Calculated properties

r2SCAN run on CaLa2Ru6P6 [Immm] finished: absorptive part ε2 of the interband dielectric function averaged from 800 to 2500 nm = 18